Q: What does DFT-LDA give for the NiZrGe2(100) surface (No. 31) (film thickness 7.9 Å)?
A: The density of states within about 0.2 eV of the Fermi energy is 0.448 states/eV per atom.

Q: What does vdW-DF-cx give for a film with its surfaces parallel to the (110) planes of PdNbY (around 9 angstroms thick, outermost palladium swapped out for gold)?
A: The density of states within about 0.2 eV of the Fermi energy is 1.260 states/eV per atom.

Task: estimate the WC result for a (0001) film of InAl3 (about 8 Å thick, with Cd for the outermost In) (remark: doubtful).
Answer: density of states within about 0.2 eV of the Fermi energy 0.560 states/eV per atom

Q: What does DFT (PBEsol) give for a film with its surfaces parallel to the (11-20) planes of Li (metallic lithium) (thickness ≈ 8 Å)?
A: The density of states within about 0.2 eV of the Fermi energy is 0.554 states/eV per atom.

Q: What does LDA (VWN) give for the L10 iron platinum(110) surface (No. 123) (film thickness 11.4 Å)?
A: The density of states within about 0.2 eV of the Fermi energy is 0.870 states/eV per atom and the maximum site-projected spin moment is 3.050 μ_B.

Q: What does DFT-LDA give for ZrTi2N3 (Immm)?
A: The density of states within about 0.2 eV of the Fermi energy is 0.422 states/eV per atom.

Q: What does DFT (PBE) give for the L11 silver antimony telluride(11-20) surface (film thickness 6.4 Å)?
A: The density of states within about 0.2 eV of the Fermi energy is 0.437 states/eV per atom.

Task: estimate the DFT (r2SCAN) result for the ZrNbCN(110) surface (No. 123) (film thickness 4.5 Å).
Answer: density of states within about 0.2 eV of the Fermi energy 0.416 states/eV per atom

Q: What does DFT (PBEsol) give for Sn4Pt (No. 68)?
A: The density of states within about 0.2 eV of the Fermi energy is 0.290 states/eV per atom.

Q: What does revPBE give for the Ga2CdPdSr(110) surface (No. 129) (film thickness 6.6 Å) (remark: doubtful)?
A: The density of states within about 0.2 eV of the Fermi energy is 0.507 states/eV per atom.

Task: estimate the DFT (r2SCAN) result for the GaTa2Sc2As(110) surface (No. 22) (film thickness 11.4 Å).
Answer: density of states within about 0.2 eV of the Fermi energy 0.508 states/eV per atom

Q: What does DFT (PBEsol) give for the AlCuAg2(010) surface (No. 8) (film thickness 8.9 Å)?
A: The density of states within about 0.2 eV of the Fermi energy is 0.336 states/eV per atom.

Task: estimate the DFT (PBEsol) result for a nanosheet of Janus PtSSe (thickness of 4 layers) (remark: doubtful).
Answer: density of states within about 0.2 eV of the Fermi energy 0.161 states/eV per atom

Q: What does DFT-LDA give for LiPd2Cu (Fm-3m) (remark: doubtful)?
A: The density of states within about 0.2 eV of the Fermi energy is 0.449 states/eV per atom and the average Fermi velocity is 2.765 10⁵ m/s.

Task: estimate the r2SCAN+rVV10 result for the Al3Ni2Co(10-10) surface (No. 164) (film thickness 17.5 Å).
Answer: density of states within about 0.2 eV of the Fermi energy 0.622 states/eV per atom

Q: What does DFT (r2SCAN) give for the (11-20) surface of Ta6C2N (P312) (5.4 Å film)?
A: The density of states within about 0.2 eV of the Fermi energy is 0.721 states/eV per atom.